Simulation summary

Crystal  Case  Functional  Remark  Result
WO2(OH)–OWO2OH + H2O (aqueous W–O cleavage, WO3 cluster model)  hydrolytic cleavage in neat water with 6 additional explicit waters  ωB97M-V/SMD//B3LYP-D4  this method missed its lab check; the change with temperature is unreliable; the metal has fewer neighbors than in many solids, so may react far more easily than its film; the metal may hold too few waters; ωB97M-V's barriers on metals are below measured ones; forms with a further bridge, which can be much lower, were left out  Gibbs free energy barrier at 80 °C (largest rise from the reactants or any preceding minimum) 53.2 kJ mol⁻¹; log₁₀(k_TST/s⁻¹) per bond (pure H₂O, 80 °C) 5.0; Gibbs free energy barrier at 160 °C (largest rise from the reactants or any preceding minimum) 55.1 kJ mol⁻¹; log₁₀(k_TST/s⁻¹) per bond (pure H₂O, 160 °C) 6.3
the aqueous cleavage of the Ge-O bond of Ge(OH)F2-OSiH3 (a cluster model of SiGe's oxide) by H2O2 (keeping its O-O bond)  3 further explicit waters, etchant at 1 mol/L, associative path  ωB97M-V/SMD//B3LYP-D4  this method missed its lab check; the change with temperature is unreliable; another of the molecules may react from a side branch more easily  overall free-energy barrier ΔG‡ (80 °C, largest climb from the reactants or any earlier minimum, even an off-pathway one) 43.9 kJ mol⁻¹; log10 of the Eyring rate constant per bond (s⁻¹) at 80 °C and 1 M etchant 6.4
oxidation of the Ge–Ge bond in the germanium cluster model GeH2(GeH3)–GeH3 by HO2⁻ in aqueous solution  1 extra explicit H2O, etchant concentration 1 mol/L, one-step oxidative route  ωB97M-V/SMD//B3LYP-D4  this method missed its lab check; the change with temperature is unreliable; with so few waters the barrier may be far off; ωB97M-V's barriers for Ge and SiGe are far above those from measured etch rates  Gibbs free energy barrier at 80 °C (largest rise from the reactants or any preceding minimum) 121.4 kJ mol⁻¹; log10 of the Eyring rate constant per bond (s⁻¹) at 80 °C and 1 M etchant -5.1
aqueous Si-O scission with OH⁻ as the etching species (SiF3-OSi(OH)3 cluster for SiO2)  1 M etchant, 6 more waters treated explicitly, associative channel  ωB97M-V/SMD//B3LYP-D4  this method missed its lab check; the change with temperature is unreliable  Gibbs free energy barrier at 80 °C (largest rise from the reactants or any preceding minimum) 58.5 kJ mol⁻¹; log10 of the Eyring rate constant per bond (s⁻¹) at 80 °C and 1 M etchant 4.2